DFT results

Q: What does r²SCAN give for an O atom (bonded to 1 In and 3 Zn; 2.57 Å from the defect) at interstitial H (charge -1; as H on metal; nearest metals In at 1.9 Å, In at 1.9 Å, In at 2.8 Å, Zn at 3.0 Å and Zn at 3.2 Å) in non-crystalline In–Ga–Zn oxide with [In]:[Ga]:[Zn] = 5:1:6 (remark: such values missed their lab check; a learned potential made the glass; usually not the lowest form at this charge)?
A: The NQCC C_Q for ¹⁷O is 2.00 MHz and the asymmetry parameter of the nuclear quadrupole interaction is 0.80.

Q: What does ωB97M-V/SMD//B3LYP-D4 with no outer waters give for the [Zr(H2O)8]⁴⁺ ion in water (SAPR coordination, 2S+1 = 1)?
A: The E(HOMO) is -13.255 eV, the lowest virtual orbital energy ε_L (possibly a diffuse state) is -0.400 eV, the solvation energy ΔE_solv in implicit solvent is -3209.0 kJ mol⁻¹ and the dipole moment relative to the centre of mass is 5.75 D.